DFT results

r²SCAN+rVV10 gives the reaction MoO2(acac)2 → C10H13MoO6* + H* (by C-H scission; MoO2(acac)2 = bis(acetylacetonato)dioxomolybdenum) at a full inhibitor layer of acetylacetone (enol) (bound by Hacac → C5H7O2* + ½ H2; 2.7 per nm²) on bare W(110) (1.48 nm² cell) a Bader charge of the reacting W atom at the transition state of 0.28 e, a Bader charge of the reacting C atom at the transition state of -0.22 e and a Bader charge of the reacting H atom at the transition state of -0.21 e.

transition-state theory on r²SCAN+rVV10 gives the reaction [C8H17S]* + HfCl4 → Cl* + [C8H17S]HfCl3 at a full inhibitor layer of 1-octanethiol (bound by OctSH → C8H17S* + ½ H2; 5.7 per nm²) on bare Ru(0001) (1.57 nm² cell, gas at 10 Pa) (remark: not checked against measurements; from a constrained structure, not a true saddle; the final products' energy is unknown; the top may be a constrained point on the way into the layer; with estimated vibrations) a log10 of the net rate per site in s⁻¹, ignoring competing reactions (150 °C) of -33.7, a log10 of the net rate per site in s⁻¹, ignoring competing reactions (250 °C) of -27.4 and a log10 of the net rate per site in s⁻¹, ignoring competing reactions (350 °C) of -23.0.

transition-state theory on optB88-vdW//r²SCAN+rVV10 gives the reaction [C6H5N]H* + Hf(NMe2)4 → [C6H5N]Hf(NMe2)3* + HNMe2 (Hf(NMe2)4 = tetrakis(dimethylamido)hafnium) at a full inhibitor layer of aniline (bound by aniline → C6H6N* + ½ H2; 3.9 per nm²), less one molecule per cell, on Mo(110) surface covered by half a monolayer of oxygen on triply coordinated sites in a (2×1) pattern (cell footprint 1.82 nm², gas pressure set to 10 Pa) (remark: not checked against measurements; from a constrained structure, not a true saddle; with estimated vibrations) a log10 of the rate constant of the reaction from the adsorbed state in s⁻¹ (250 °C) of -9.9.

optB88-vdW//r²SCAN+rVV10 predicts that tricarbonyl(trimethylenemethane)ruthenium adsorbed on a full inhibitor layer of butylsilane (bound by SiH3(nBu) → SiC4H11* + ½ H2; 5.6 per nm²), less one molecule per cell, on bare TiN(100) surface (cell footprint 1.78 nm²) (remark: not checked against measurements) has a molecular adsorption energy (negative if bound) of -0.72 eV.

transition-state theory on ωB97M-V//r²SCAN+rVV10 predicts that the reaction Ru(dmbd)(CO)3 → Ru(dmbd)(CO)2* + CO (Ru(dmbd)(CO)3 = tricarbonyl(2,3-dimethylbutadiene)ruthenium) on hydroxylated monoclinic HfO2(-111) surface with 2.3 terminal and 2.3 bridging OH groups per nm² (cell footprint 1.31 nm², gas pressure set to 10 Pa) (remark: not checked against measurements; with estimated vibrations) has a Arrhenius activation energy of desorption of the gaseous product (250 °C) of 0.58 eV and a log10 of the rate constant of desorption of the gaseous product in s⁻¹ (250 °C) of 8.1.

optB88-vdW//r²SCAN+rVV10 predicts that the reaction hexyne → C6H10* (in which its C bonds to the surface's O; hexyne = 3-hexyne) on amorphous RuO2 film on Ru(0001) bearing 3.8 OH/nm² (model of the native oxide on Ru) (cell footprint 1.57 nm²) (remark: not checked against measurements; its electronic state is in doubt; one patch of a glass that a learned potential made) has a reaction energy (from the separated reactants to the adsorbed products, with the surface annealed) of -3.18 eV.

transition-state theory on rev-vdW-DF2//r²SCAN+rVV10 predicts that the reaction Si-H* + Si3H8 → Si-SiH(SiH3)2* + H2 on Si0.5Ge0.5(100)-(2×1), with one H on each dimer atom (1.22 nm² cell, gas at 10 Pa) (remark: this method missed its lab check on sticking probabilities; one random arrangement of the alloy; with estimated vibrations) has a log10 of the rate constant of the reaction from the adsorbed state in s⁻¹ (250 °C) of -5.1.

transition-state theory on rev-vdW-DF2//r²SCAN+rVV10 (no better than guessing on published processes) predicts that the initial uptake of Mo(CO)6 with no inhibitor on clean Mo(110) vs. SiOCH modelled as methylated a-SiO2 with 2.8 Si-CH3/nm² and 1.4 OH/nm² (precursor partial pressure 10 Pa) (remark: this method missed its lab check on sticking probabilities; first steps on ideal surfaces, not a film's selectivity; one patch of a glass that a learned potential made; the slab may have a lower form; this approach missed its lab check on selectivity; uptake on Mo(110) may be too high) has a log10 of the uptake rate on Mo(110) over that on SiOCH (150 °C) of 14.6, a log10 of the uptake rate on Mo(110) over that on SiOCH (250 °C) of 12.5 and a log10 of the uptake rate on Mo(110) over that on SiOCH (350 °C) of 11.0.

HSE06-D3(BJ)//r²SCAN+rVV10 gives bis(cyclopentadienyl)ruthenium adsorbed on Si(100)-(2×1):NH2,H (one pair per dimer, NH2 confined to one side of the dimer row) (cell footprint 1.18 nm²) (remark: not checked against measurements) a molecular adsorption energy (negative if bound) of -0.72 eV.

transition-state theory on r²SCAN+rVV10 gives the reaction Mo(NtBu)2(NMe2)* + H2 → MoH(NtBu)2* + HNMe2 on amorphous MoO3 with 4.1 OH per nm² (a model of molybdenum's native oxide), carrying the product of O-H* + Mo(NtBu)2(NMe2)2 → O-Mo(NtBu)2(NMe2)* + HNMe2 (1.46 nm² cell, gas at 10 Pa) (remark: not checked against measurements; from a constrained structure, not a true saddle; one patch of a glass that a learned potential made; with estimated vibrations) a Arrhenius activation energy of the reaction from the adsorbed state (250 °C) of 1.00 eV, a log10 of the prefactor of the reaction from the adsorbed state in s⁻¹ (250 °C) of 12.0, a log10 of the rate constant of the reaction from the adsorbed state in s⁻¹ (250 °C) of 2.3 and a log10 of the reaction probability per collision (250 °C) of -10.6.

transition-state theory on HSE06-D3(BJ)//r²SCAN+rVV10 gives H2O adsorbed on a full inhibitor layer of butyl(dimethylamino)dimethylsilane (bound by SiMe2(nBu)(NMe2) + H* → SiC6H15* + C2H7N; 2.1 per nm²) on OH-terminated amorphous SiO2 (4.1 OH nm⁻²) (cell footprint 1.45 nm², gas pressure set to 10 Pa) (remark: r2SCAN+rVV10 missed its lab check on layers' densities and losses; one patch of a glass that a learned potential made; the slab has a lower form) a log10 of the equilibrium fractional coverage by the intact molecule, ignoring reactions (250 °C) of -9.0.

transition-state theory on optB88-vdW//r²SCAN+rVV10 predicts that the reaction O-H* + HfCl4 → O-HfCl3* + HCl at a full inhibitor layer of (dimethylamino)trimethylsilane (bound by SiMe3(NMe2) + H* → SiC3H9* + C2H7N; 2.3 per nm²) on hydroxylated rutile SnO2(110) with terminal and bridging OH at 4.7 and 4.7 per nm² respectively (cell footprint 1.29 nm², gas pressure set to 10 Pa) (remark: not checked against measurements; from a constrained structure, not a true saddle; sensitive to the slab's thickness; with estimated vibrations) has a log10 of the net rate per site in s⁻¹, ignoring competing reactions (150 °C) of -18.6, a log10 of the net rate per site in s⁻¹, ignoring competing reactions (250 °C) of -15.2 and a log10 of the net rate per site in s⁻¹, ignoring competing reactions (350 °C) of -12.9.

optB88-vdW//r²SCAN+rVV10 predicts that the reaction N-H* + SiHCl3 → N-SiHCl2* + HCl on amorphous Si3N4 surface with 4.3 NH2 nm⁻² and 4.3 NH nm⁻² (cell footprint 1.16 nm²) (remark: r2SCAN+rVV10 missed its lab check on barriers; a lower path may exist; an adduct forms first, over the path's highest saddle; its edge-sharing tetrahedra may be unusually reactive; one patch of a glass that a learned potential made; the slab has a lower form) has a transition-state energy (relative to the separated reactants, after an earlier step) of -0.42 eV and a transition-state energy of an earlier step on adsorption (relative to the separated reactants) of -0.31 eV.

r²SCAN+rVV10 predicts that the reaction Ru(dmpd)* + H2 → RuH(dmpd)* + H* (with that H on an atom that held the fragment) on amorphous WO3 with 4.1 OH per nm² (a model of tungsten's native oxide), carrying the product of O-H* + Ru(dmpd)2 → O-Ru(dmpd)* + Hdmpd (cell footprint 1.46 nm²) (remark: an unconfirmed saddle; one patch of a glass that a learned potential made; the precursor's own reaction is doubtful) has a H-O distance at the transition state (a bond that the reaction forms) of 1.06 Å, a Ru-H distance at the transition state (a bond that the reaction forms) of 1.68 Å, a H-H distance at the transition state (a bond that the reaction breaks) of 1.50 Å and a lower bound on the transition state's imaginary frequency of 133 cm-1.

transition-state theory on rev-vdW-DF2//r²SCAN+rVV10 gives the reaction HfCp2Me2 → HfC11H13* + CH3* (HfCp2Me2 = bis(cyclopentadienyl)dimethylhafnium) at a full inhibitor layer of butanethiol (bound by BuSH → C4H9S* + ½ H2; 6.1 per nm²), less one molecule per cell, on bare Cu(111) (1.48 nm² cell, gas at 10 Pa) (remark: not checked against measurements; a surface atom is drawn up, over an unknown barrier; from a constrained structure, not a true saddle; the final products' energy is unknown; the inhibitors move aside, over an unknown barrier; with estimated vibrations) a log10 of the net rate per site in s⁻¹, ignoring competing reactions (150 °C) of -61.9, a log10 of the net rate per site in s⁻¹, ignoring competing reactions (250 °C) of -50.4 and a log10 of the net rate per site in s⁻¹, ignoring competing reactions (350 °C) of -42.6.

transition-state theory on optB88-vdW//r²SCAN+rVV10 predicts that the reaction Ru(EtCp)2 → Ru(EtCp)* + EtCp* (Ru(EtCp)2 = bis(ethylcyclopentadienyl)ruthenium) on bare TiC(100) (1.21 nm² cell, gas at 10 Pa) (remark: r2SCAN+rVV10 missed its lab check on sticking probabilities; a structure isn't fully relaxed; crowded by its periodic images; with estimated vibrations) has a log10 of the rate constant of the reaction from the adsorbed state in s⁻¹ (250 °C) of -6.3.

HSE06-D3(BJ)//r²SCAN+rVV10 gives the reaction MoO2Cl2 → MoO2Cl2* (between the inhibitors) at a full inhibitor layer of 3-hexyne (bound by hexyne + H* → C6H11*; 2.8 per nm²), less one molecule per cell, on wurtzite CoO(0001) with 5.7 bridging OH per nm² (a model of native cobalt oxide) (cell footprint 1.40 nm²) (remark: not checked against measurements; a lower path may exist; a surface atom is drawn up, over an unknown barrier; the reference layer relaxed to a lower form; the top may be a constrained point on the way into the layer) a transition-state energy (relative to the separated reactants) of -0.33 eV and an activation barrier (from the adsorbed state) of 1.73 eV.

transition-state theory on rev-vdW-DF2//r²SCAN+rVV10 predicts that the reaction Hf(NMe2)4 → Hf(NMe2)3* + NMe2* (Hf(NMe2)4 = tetrakis(dimethylamido)hafnium) at a full inhibitor layer of aniline (bound by aniline → C6H6N* + H*; 2.7 per nm²) on bare NiSi(010), in the setting Pnma, whose b is the shortest axis (1.13 nm² cell, gas at 10 Pa) (remark: not checked against measurements; from a constrained structure, not a true saddle; the slab has a lower form; with estimated vibrations) has a log10 of the rate constant of the reaction from the adsorbed state in s⁻¹ (250 °C) of -18.2.

rev-vdW-DF2//r²SCAN+rVV10 gives the reaction [C6H5N]H* + ZnEt2 → [C6H5N]ZnEt* + C2H6 (ZnEt2 = diethylzinc) at a full inhibitor layer of aniline (bound by aniline + OH* → C6H6N* + H2O; 4.5 per nm²), less one molecule per cell, on OH-terminated amorphous Al2O3 (7.2 OH nm⁻²) (cell footprint 1.11 nm²) (remark: not checked against measurements; an unconfirmed saddle; one patch of a glass that a learned potential made; the slab has a lower form) a transition-state energy (relative to the separated reactants) of 1.04 eV.

transition-state theory on r²SCAN+rVV10 gives the reaction Ru(EtCp)2 → Ru(EtCp)* + EtCp* (Ru(EtCp)2 = bis(ethylcyclopentadienyl)ruthenium) at a full inhibitor layer of butanethiol (bound by BuSH → C4H9S* + ½ H2; 7.0 per nm²) on bare Rh(111) (0.99 nm² cell, gas at 10 Pa) (remark: not checked against measurements; a surface atom is drawn up, over an unknown barrier; from a constrained structure, not a true saddle; r2SCAN+rVV10's magnetism here may be an artefact; the final products' energy is unknown; the top may be a constrained point on the way into the layer; with estimated vibrations) a log10 of the net rate per site in s⁻¹, ignoring competing reactions (150 °C) of -54.6, a log10 of the net rate per site in s⁻¹, ignoring competing reactions (250 °C) of -44.4 and a log10 of the net rate per site in s⁻¹, ignoring competing reactions (350 °C) of -37.5.

transition-state theory on r²SCAN+rVV10 predicts that the reaction HfCl4 → HfCl3* + Cl* at a full inhibitor layer of butylphosphonic acid (bound by BuPO3H2 → PC4H10O3* + ½ H2; 4.8 per nm²), less one molecule per cell, on bare platinum(111) (cell footprint 1.67 nm², gas pressure set to 10 Pa) (remark: not checked against measurements; an unconfirmed saddle; the reference layer relaxed to a lower form; with estimated vibrations) has a Arrhenius activation energy of the reaction from the adsorbed state (250 °C) of 0.94 eV, a log10 of the prefactor of the reaction from the adsorbed state in s⁻¹ (250 °C) of 13.1, a log10 of the rate constant of the reaction from the adsorbed state in s⁻¹ (250 °C) of 4.1, a log10 of the reverse rate constant in s⁻¹ (250 °C) of 5.6 and a log10 of the forward rate per site in s⁻¹, ignoring the reverse reaction (250 °C) of 3.8.

transition-state theory on optB88-vdW//r²SCAN+rVV10 gives the reaction Mo(PhEt)2 → Mo(PhEt)* + PhEt* (Mo(PhEt)2 = bis(ethylbenzene)molybdenum) on bare cobalt(0001) (cell footprint 1.47 nm², gas pressure set to 10 Pa) (remark: r2SCAN+rVV10 missed its lab check on sticking probabilities; a structure isn't fully relaxed; from a constrained structure, not a true saddle; with estimated vibrations) a log10 of the reaction probability per collision (250 °C) of 0.0.